Simulation summary

HSE06 predicts that Ag2SiS3 (P2_1/c, #14) has a formation enthalpy of -0.48 eV atom⁻¹.
r2SCAN predicts that CaCs4F5 (I4/m, #87) has a formation enthalpy of -2.98 eV atom⁻¹.
PET-OMat-S+D3(BJ) (machine-learned potential) gives ordered In0.5Ga0.5Se (P3m1, #156) a formation enthalpy of -0.50 eV atom⁻¹.
r2SCAN+SOC predicts that CuPdSrGe2 (I-4m2, #119) (remark: doubtful: it includes the strain energy of another functional's geometry) has a formation enthalpy of -0.55 eV atom⁻¹.
HSE06 predicts that Al4Pt7Pd5 (Amm2, #38) (remark: doubtful: it includes the strain energy of another functional's geometry) has a formation enthalpy of -0.83 eV atom⁻¹.
r2SCAN gives CdSr2O3 (P-3m1, #164) a formation enthalpy of -2.39 eV atom⁻¹.
LDA+SOC gives a nanosheet of AlInSe3 (R3m, #160) (1L nanosheet) (remark: doubtful: it includes the strain energy of another functional's geometry) a formation enthalpy of -0.57 eV atom⁻¹.
AM05 gives chalcopyrite AlAgTe2 (remark: doubtful: it includes the strain energy of another functional's geometry) a formation enthalpy of -0.28 eV atom⁻¹.
PBEsol predicts that KNaLi2Ti2Cr2Se8 (C2/m) has a formation enthalpy of -0.96 eV atom⁻¹.
HSE06 gives Ni5Fe3 (Cmmm, #65) a formation enthalpy of -0.20 eV atom⁻¹.
optB86b-vdW gives AuAsTe (C2/m, #12) (remark: doubtful: it includes the strain energy of another functional's geometry) a formation enthalpy of 0.03 eV atom⁻¹.
HSE06 predicts that ZnIr3 (P-6m2, #187) (remark: doubtful: it includes the strain energy of another functional's geometry) has a formation enthalpy of -0.05 eV atom⁻¹.